According to HSE, a (0001) slab of tin sesquiselenide in R-3c (13.0 Å slab) has a theoretical bandgap of 0.66 eV.